First-principles data

| Crystal | Space group | Method | Result |
|---|---|---|---|
| Ba2ZnS3 | Pnma | r2SCAN+rVV10 and r2SCAN | Frohlich constant for electrons 1.68; binding energy of the electron polaron 56 meV; polaron effective mass m*<sub>p</sub> (electron) 0.66 m₀; hole polaron coupling constant (Froehlich alpha) 2.52; E<sub>b</sub> (hole polaron) 85 meV; m<sub>pol</sub> (holes) 1.9 m₀ |
| BaSr11Al4O16F4 | P422 | DFT (r2SCAN) | Frohlich constant for electrons 2.79; binding energy of the electron polaron 142 meV; polaron effective mass m*<sub>p</sub> (electron) 0.74 m₀; hole polaron coupling constant (Froehlich alpha) 6.57; average ħω_LO 49 meV |
| Bi<sub>2</sub>MgHfO<sub>6</sub> | No. 146 | DFT (r2SCAN) | Frohlich constant for electrons 2.12; binding energy of the electron polaron 125 meV; polaron effective mass m*<sub>p</sub> (electron) 0.98 m₀; average ħω_LO 58 meV |
| Ba<sub>2</sub>GaSbO | No. 11 | r2SCAN+rVV10 and r2SCAN | Frohlich constant for electrons 0.610; binding energy of the electron polaron 14 meV; polaron effective mass m*<sub>p</sub> (electron) 0.24 m₀; hole polaron coupling constant (Froehlich alpha) 0.945; E<sub>b</sub> (hole polaron) 21 meV; m<sub>pol</sub> (holes) 0.58 m₀ |